Simulation summary

At the HSE06 on r2SCAN geometries level, an O atom (bonded to 2 In and 1 Zn; 2.84 Å from the defect) at an O vacancy (charge 0; the missing O was bonded to 3 In and 1 Ga; nearest metals Ga at 1.8 Å, In at 2.0 Å, In at 2.4 Å, In at 2.5 Å and Ga at 3.5 Å) in amorphous phase of In-Ga-Zn-O with 2:1:2 cation stoichiometry (remark: such values missed their lab check; a learned potential made the glass) shows a ¹⁷O quadrupole coupling constant (C_Q) of 6.25 MHz.

At the LAK on r2SCAN geometries level, an O atom (bonded to 3 In and 1 Zn at 1.99 to 2.23 Å) in amorphous In-Zn-O with In:Zn = 5:1 (pristine structure from quench run 2) (remark: such values missed their lab check; a learned potential made the glass) shows a ¹⁷O quadrupole coupling constant (C_Q) of 2.37 MHz.

At the LAK on r2SCAN geometries level, an O atom (bonded to 2 In and 1 Zn; 2.68 Å from the defect) at interstitial H (charge -1; as a hydroxyl; nearest metals Zn at 2.4 Å, Zn at 2.5 Å, In at 2.7 Å, In at 2.8 Å and Ga at 3.2 Å) in amorphous InGaZnO4 generated with a cooling rate of 270 K/ps (remark: such values missed their lab check; a learned potential made the glass; metals trap two of the electrons, and in HSE06 such forms are almost never as stable as charge +1) shows a ¹⁷O quadrupole coupling constant (C_Q) of 4.07 MHz.

According to r2SCAN, an O atom (bonded to 1 Ga and 2 Zn; to 1 In, 1 Ga and 2 Zn without the defect; 2.70 Å from the defect) at an O vacancy holding two H (charge 0; as two H on metals; the missing O was bonded to 3 In and 1 Zn; nearest metals In at 2.1 Å, Zn at 2.3 Å, In at 2.5 Å, In at 2.6 Å and Zn at 3.4 Å) in amorphous phase of In-Ga-Zn-O with 1:1:2 cation stoichiometry (remark: such values missed their lab check; a learned potential made the glass; includes a lasting rearrangement of the glass) has a ¹⁷O quadrupole coupling constant (C_Q) of 5.65 MHz and an EFG tensor asymmetry of 0.29.